First-principles data

We ran DD-PBE0 on HSE06 geometries on an Ir-for-Ga substitution (Ir(Ga)) in hexagonal GaN (charge -1, spin 3/2, about C3v symmetry, nucleus: Ir with 4 N at 2.11 to 2.14 Å, part of the defect and with the most spin) (remark: transition-metal guests' couplings missed their lab check; the orbital term is left out, and may be large; the isotropic part lacks core polarization) and found that its anisotropic ¹⁹³Ir hyperfine constant b (A∥ = a + 2b) is 1.21 MHz.